Computed values

## W3Mn3C in Fd-3m, neutral vacancy on the manganese sublattice (V_Mn) (12-fold site), pure-element reservoirs, 28-atom supercell
DFT (PBEsol) results
energy of formation: 2.53 eV